| Crystal | Space group | System | Method | Defect donor level below the conduction band edge [eV] | Acceptor CTL w.r.t. VBM [eV] | Deepest defect transition level, from the nearer of the VBM and CBM [eV] |
|---|---|---|---|---|---|---|
| rhombohedral Al1 Be2 N1 O2 | R3m, No. 160 | oxygen antisite on the nitrogen site | r2SCAN, against HSE06's band edges | 1.89 | 4.98 | 1.89 |